monoclinic HfO2 in P21/c, Al on Hf's site next to interstitial F, charge -2, on the O site with 3 Hf at 2.04 to 2.14 Å, atom: Al with 5 O at 1.83 to 2.13 Å, part of the defect | PBEsol ΔSCF on r²SCAN geometries (remark: such values missed their lab check, which had only other elements) | Al 2p core-level shift with respect to Al_Hf in the -1 charge state -0.15 eV
loss of one F atom from adsorbed MoF5 to the surface, forming MoF4* and F*, on Si-terminated Mo3Si(110) | r²SCAN+rVV10//rev-vdW-DF2 (remark: this method puts whole depositions too far uphill; a bond is so stretched that an adsorbate may be little more than its pieces) | reaction energy for separately adsorbed reactants and products -0.60 eV
amorphous InGaZnO4 (cooled at 3 K/ps), Ga atom (bonded to 4 O; 2.66 Å from the defect) at an O vacancy holding two H (charge 0; as two H on metals; the missing O was bonded to 1 In, 1 Ga and 1 Zn; nearest metals Zn at 2.1 Å, In at 2.1 Å, Zn at 2.7 Å, Ga at 3.0 Å and Ga at 3.1 Å) | r²SCAN (remark: such values missed their lab check; a learned potential made the glass) | ⁷¹Ga C_Q -18.9 MHz | electric-field-gradient (EFG) asymmetry η 0.19
gaseous Ge(dmamp)⁻, triplet, rearranged, anion of: (1-dimethylamino-2-methyl-2-propoxo)germanium | B2GP-PLYP-D3(BJ)//ωB97X-D3(BJ) | singlet–triplet electronic energy gap (E_S − E_T) 0.44 eV
hydroxylated α-Al2O3 (0001) facet with bridge-bonded OH at a surface concentration of 15.3/nm², Cl atom (bonded to Ga; accepting 2 H bonds from O) of intact adsorbed GaCl, coverage 0.73 × 10¹⁴ cm⁻² | PBEsol ΔSCF on r²SCAN+rVV10 geometries (remark: not checked against measurements; partly dissociated, with a bond stretched by over 18%) | E_B(Cl 2p3/2) − E_B(Cl 2p3/2, Cl bonded to Ga in GaCl gas) -3.25 eV
Zr-substituted wurtzite Al0.75Sc0.25N (cation-site fraction 6.25%) with compensating cation vacancies (cation-site fraction 2.08%), (0001) film, ε_xx = ε_yy = -1%, single SQS cell (Al32Sc12Zr3N48), single ferroelectric domain | r²SCAN+rVV10 | clamped-ion contribution to the piezoelectric constant e33 -0.49 C/m² | ionic contribution to the piezoelectric coefficient e33 3.00 C/m² | C33 at fixed internal atomic coordinates 389 GPa
TiN(111), with a full layer of O in the places of the next N, and H on one O in three, reaction O-H* + Hf(NMe2)4 → O-Hf(NMe2)3* + HNMe2 (with further changes of bonds; Hf(NMe2)4 = tetrakis(dimethylamido)hafnium), 0.93 nm² cell, gas at 10 Pa | transition-state theory on r²SCAN+rVV10 (remark: this method missed its lab check on sticking probabilities; a lower, reacted state exists; an upper limit; no saddle was found; other bonds change too) | log10 of the site-normalised net rate (s⁻¹) at 150 °C, parallel reactions not considered 4.1 | log10 of the site-normalised net rate (s⁻¹) at 250 °C, parallel reactions not considered 4.1 | log10 of the site-normalised net rate (s⁻¹) at 350 °C, parallel reactions not considered 4.0 | log10 of the site-normalised net rate (s⁻¹) at 450 °C, parallel reactions not considered 4.0
4H-SiC in P63mc, interstitial Pt | DD-RSH-CAM (remark: a lower state may be missing; a further charge may be stable; this method missed its lab check) | highest thermodynamically stable charge state 2 e | minimum stable charge state 0.00 e
gaseous SnMe3(OPh)⁺, doublet, cation of: trimethyl(phenoxo)tin | ωB97X-D3(BJ) | center-to-ligand d_min(Sn–C) 2.101 angstrom | maximum centre-to-ligand Sn–C distance 2.112 angstrom | tin–oxygen distance 2.142 angstrom | narrowest C–Sn–C angle 117 ° | ∠(C–Sn–C)_max 118 ° | C-Sn-O bond angle (min.) 96 °
amorphous In-Ga-Zn oxide (In:Ga:Zn = 2:1:1), Zn atom (with a share of the trapped electrons; neighbours O at 2.02, 2.10 and 2.18 Å; nearest metal Zn at 2.57 Å; 1.58 Å from the defect) at an O vacancy (charge 0; the missing O was bonded to 2 In and 2 Zn; nearest metals Zn at 1.6 Å, Zn at 1.9 Å, In at 2.1 Å, In at 2.5 Å and Ga at 3.4 Å) | r²SCAN (remark: a learned potential made the glass) | sphere-projected s population difference for the same atom (defective minus defect-free) 0.08
loss of one I atom from adsorbed SiBrI2 to the surface, forming SiBrI* and I*, on Si-terminated TaSi2(10-12) | harmonic transition-state theory on rev-vdW-DF2 (remark: this method missed its lab check on barriers) | log10 k_f(200 °C) in s⁻¹ 11.7 | log10 k_f(300 °C) in s⁻¹ 11.8 | log10 k_f(400 °C) in s⁻¹ 11.9
clean (100) surface of Si0.5Ge0.5 with a p(2×2) arrangement of buckled dimers, recoil ejection of Si from the surface, 1.22 nm² slab at 0 K, Si launched along the outward normal from 0.88 Å below the top atom, 3 bonds to substrate Ge | r²SCAN molecular dynamics (remark: not checked against measurements; from the kinematics of one elastic head-on hit from behind, so not a sputtering threshold) | incident He ion energy E_i at which T_max reaches the recoil threshold 14.3 eV | incident Ne ion energy E_i at which T_max reaches the recoil threshold 6.40 eV | incident Ar ion energy E_i at which T_max reaches the recoil threshold 6.42 eV | incident Kr ion energy E_i at which T_max reaches the recoil threshold 8.28 eV | incident Xe ion energy E_i at which T_max reaches the recoil threshold 10.7 eV | knock-on threshold (incident electron energy) 74.3 keV
Ga-Zn-O in the amorphous phase (Ga:Zn at. ratio 1:5), O atom (of those within 4 Å) whose 1s level changes most at an O vacancy (charge 0) | LAK on r²SCAN geometries (remark: such values missed their lab check; a learned potential made the glass) | ¹⁷O C_Q magnitude (mean of 8 sites) 3.31 MHz | ¹⁷O C_Q magnitude (min of 8 sites) 2.08 MHz | unsigned ¹⁷O QCC (C_Q), max. over 8 sites 4.13 MHz | ¹⁷O C_Q magnitude std. dev. (1σ, 8 sites) 0.63 MHz
Ga–P bond cleavage in Ga(OH)2(H2O)-PH2 (a cluster model of GaP) by OH⁻ in aqueous solution, 1 further explicit water, etchant at 1 mol/L, hydrolysis | ωB97M-V/SMD//B3LYP-D4 (remark: this method missed its lab check; includes the metal's uptake of water; the metal may hold too few waters; with so few waters the separated reactants lie too high, so the etchant seems too reactive) | ΔE_el(separated reactants → reactant complex) -127.9 kJ mol⁻¹ | electronic energy of the first transition state relative to the separated reactants (Ga-O forms and Ga-P breaks) -30.8 kJ/mol | electronic energy of the intermediate relative to the separated reactants (with the bond broken and no new group other than water on the metal) -44.0 kJ/mol | electronic energy of the hydrogen-transfer transition state (TS2) referenced to the infinitely separated reactants -40.9 kJ mol⁻¹ | relative electronic energy of the product complex (separated reactants set to zero) -122.3 kJ mol⁻¹
amorphous In-Ga-Zn-O (In:Ga:Zn = 4:2:3), Ga atom (bonded to 4 O; 3.45 Å from the defect) at an O vacancy (charge 0; the missing O was bonded to 1 In, 1 Ga and 1 Zn; nearest metals Ga at 1.5 Å, Zn at 1.6 Å, In at 2.1 Å, In at 3.2 Å and In at 3.4 Å) | HSE06 on r²SCAN geometries (remark: such values missed their lab check; a learned potential made the glass; the sign means little, as η is near 1) | ⁷¹Ga C_Q -9.1 MHz
Nb5Se4 (niobium selenide) in I4/m, r2SCAN-optimized geometry | LAK | product of bulk resistivity and electron mean free path for current along a, with constant mean free path 26.4 ×10⁻¹⁶ Ω m² | ρλ along the c axis at constant λ 14.6 ×10⁻¹⁶ Ω m² | ρλ (constant λ, from direction-averaged σ) 20.8 ×10⁻¹⁶ Ω m²
bare NiAl(110), F atom (in C4F4; bonded to C; F-C 1.31 Å; one of 2 alike) of reacted hexafluorobutadiene (split into 2 × F (on Al) and C4F4 (on Al and Ni)), coverage 1.08 per nm² | PBEsol ΔSCF on r²SCAN+rVV10 geometries (remark: its lab check passed, but had no case like this; other products may be lower) | F 1s core-electron binding energy (CEBE) from E_F on a scale anchored to one measured line 687.46 eV
native oxide of tungsten, modeled as amorphous WO3 with 4.1 OH per nm², reaction O-H* + MoCl5 → O-MoCl4* + HCl, 1.46 nm² of surface per supercell | rev-vdW-DF2//r²SCAN+rVV10 (remark: not checked against measurements; one patch of a glass that a learned potential made) | E(adsorbed products) − E(separated reactants) -0.12 eV | reaction energy including product desorption, relative to the separated reactants 0.22 eV | ΔE_rxn (separated reactants → separated products, surface annealed) 0.15 eV | desorption energy of the gaseous by-product 0.34 eV
Sc-substituted polar orthorhombic ZrO2 with Sc on 6.25% of cation sites and 1.56% of the O sites vacant to compensate it, coherently strained (111) film, -1% biaxial, disorder represented by one Zr30Sc2O63 quasirandom cell, single ferroelectric domain, 1-axis long, 3-axis parallel to the fluorite-referenced polarization | r²SCAN (remark: not checked against measurements) | elastic tensor component C44 81 GPa | elastic tensor component C55 82 GPa | elastic tensor component C66 116 GPa
bare Mo(110) vs. methylated a-SiO2 as a SiOCH model (2.8 nm⁻² Si-CH3, 1.4 nm⁻² OH), initial uptake of bis(ethylcyclopentadienyl)ruthenium after the inhibitor aniline (100 Pa; a layer with a one-molecule gap in each cell wherever it stays), under 10 Pa of precursor | transition-state theory on r²SCAN+rVV10 (no better than guessing on published processes) (remark: this method missed its lab check on sticking probabilities; first steps on ideal surfaces, not a film's selectivity; one patch of a glass that a learned potential made; the slab may have a lower form; this approach missed its lab check on selectivity; uptake on SiOCH is rough) | log10 of the uptake selectivity for Mo(110) over SiOCH (ratio of rates) at 250 °C 18.6 | log10 of the uptake selectivity for Mo(110) over SiOCH (ratio of rates) at 350 °C 15.6
bare W(110), reaction MoCl5 → MoCl4* + Cl* at a full inhibitor layer of 2,2,6,6-tetramethyl-3,5-heptanedione (enol) (bound by Hthd → C11H19O2* + ½ H2; 1.3 per nm²), 1.48 nm² cell | optB88-vdW//r²SCAN+rVV10 (remark: not checked against measurements; from a constrained structure, not a true saddle) | E_TS relative to the separated reactants -3.46 eV | ΔE_TS = E_TS(with inhibitor) − E_TS(without inhibitor), best site on each surface 2.54 eV
wurtzite Al0.75Sc0.25N with 2.08% Zn and 2.08% Zr on the cation sublattice, zero stress, one Al34Sc12ZrZnN48 special quasirandom structure (SQS) | r²SCAN (remark: the same calculation in r2SCAN+rVV10 missed its lab check) | high-frequency relative permittivity ε_∞ perpendicular to c 4.89 | high-frequency dielectric constant parallel to the c axis 5.10
gaseous CrCl2, name: chromium dichloride | ωB97X-D3(BJ) | harmonic frequency 1 of 3 (lowest to highest) 59 cm^-1 | harmonic frequency 2 of 3 (lowest to highest) 365 cm^-1 | harmonic frequency 3 of 3 (lowest to highest) 488 cm^-1
VOF + O channel of gas-phase VO2F dissociation | B2GP-PLYP-D3(BJ)//ωB97X-D3(BJ) (remark: not checked against measurements) | BDE(0 K) 6.19 eV
a single Ir adatom at an A step (with a square microfacet) of Rh(111) | r²SCAN+rVV10 (remark: this method missed its lab check on barriers; the adatom is metastable, as it's lower once it enters or rearranges the surface; the slab's magnetism may be an artefact) | activation energy for adatom hopping on the upper terrace 0.233 eV | activation energy for adatom hopping along the foot of the step 0.901 eV | downhill hopping barrier across the step, from the upper edge 0.671 eV | additional step-edge barrier for hopping down, taken as descent saddle energy minus terrace saddle energy 0.416 eV | step-edge exchange barrier for downward transport, referenced to the adatom at the upper edge 0.160 eV | ES barrier for descent by exchange, E_saddle(step) − E_saddle(terrace) -0.095 eV
the gas-phase reaction SiI3N(C(CH3)(NCH(CH3)2))(CH(CH3)2) → CH3CH(CH3)NC(CH3)NC(CH3)CH3 + SiHI3 | r²SCAN+rVV10//PBE0-D3(BJ) (remark: the same calculation in ωB97M-V missed its lab check on main-group barriers) | ΔH‡(298 K), single step 182.1 kJ mol⁻¹
alpha-quartz SiO2 in P3221, C on Si's site next to interstitial Cu, charge 0, spin 1/2, about C2 symmetry, nucleus: Cu with 2 O at 1.78 Å and 1 C at 1.91 Å, part of the defect and with the most spin | HSE (remark: transition-metal guests' couplings missed their lab check; much of the isotropic part may be the PAW potential's error; the orbital term is left out, and may be large) | isotropic hyperfine coupling constant a_iso for ⁶³Cu -216 MHz
(111) surface of cubic bixbyite In2O3, initially clean, following adsorption of 1.7 HF nm⁻², periodic surface cell, 1.78 nm² in area | r²SCAN+rVV10 (remark: from a provisional projection) | initial-state average ICOHP of the back bonds to O left unbroken, for surface In that gains 1 added F neighbours -3.83 eV | bond-averaged ICOHP for intact back bonds from surface In with 1 added F to neighboring O, after modification -3.46 eV
hydrolysis of Si(GeH3)(OH)2–GeH3 (a cluster mimicking SiGe) at the Si–Ge bond promoted by NH3(aq), explicit solvation by 3 further H2O, 1 mol dm⁻³ etchant, associative mechanism as an alternative to the lowest route found | LC-ωPBE-D3(BJ)/SMD//B3LYP-D4 (remark: this method missed its lab check; ωB97M-V's barriers for Ge and SiGe are far above those from measured etch rates) | maximum Gibbs energy rise from the reactants or any minimum to a later transition state at 25 °C 60.4 kJ mol⁻¹
the gas-phase reaction Ru(C2H5)Cp(CO)2 + SiH3OH → Ru(OSiH3)Cp(CO)2 + C2H6, second reactant: a molecular model of a lone silanol, in its smallest model; surface modeled: silica | PBE0-D3(BJ)//ωB97X-D3(BJ) (remark: not checked against measurements) | enthalpy change from reactants to products at 298 K -0.1 kJ mol⁻¹
porous organosilicate glass (SiCOH) with a CH3:Si ratio of 2:3 (Si27C18O45H54 model), reaction Si-CH3 + H2O → Si-OH + CH4 of one molecule with one Si-CH3 bond, representative scissile bond of 1.84 Å, attacked Si center bearing 3 O and 1 C, departing C bearing 3 H and 1 Si, angled 110°, 111° and 111° from that bond | rev-vdW-DF2 on r²SCAN+rVV10 geometries (remark: not checked against measurements; the glass is a bond-switching model) | reactant complex energy with respect to the isolated molecule and the empty glass -0.44 eV
amorphous In-Ga-Zn oxide (In:Ga:Zn = 3:2:1), In atom (neighbours O at 2.12, 2.14, 2.15 and 2.19 Å; nearest metal Zn at 3.10 Å; 2.06 Å from the defect) with the most spin in its sphere at an O vacancy (charge +1; the missing O was bonded to 3 In; nearest metals In at 2.1 Å, In at 2.2 Å, In at 2.3 Å, Ga at 3.0 Å and Ga at 3.4 Å) | r²SCAN (remark: a learned potential made the glass; it may ionize in a larger cell; this form is never the stable one in HSE06) | site-projected s spin magnetisation (PAW sphere) 0.081 electrons | p-orbital spin population in the atom's PAW sphere 0.059 electrons | spin-up minus spin-down d occupation in the atom's PAW sphere 0.009 electrons